DFT results

formula  space group  functional  unscreened plasma energy of free electrons [eV]  least unscreened plasma energy over polarisations [eV]  lowest plasmon [eV]  sunlight absorbed by an opaque piece [%]  daylight through a 10 nm film [%]  width of hyperbolic range [eV]
Y3RhPt2In3  No. 189  DFT-r2SCAN  3.91  3.60  12.89  45  30  0.00
SrMg2AuSn  No. 107  DFT-r2SCAN  4.66  3.93  10.97  44  22  0.00